Formula  Symmetry  Theory  net spin moment [μB per atom]
CuC3NH4I  P-1  r2SCAN+rVV10  0.00
high-temperature clinoenstatite (magnesium metasilicate)  -  PBE  0.00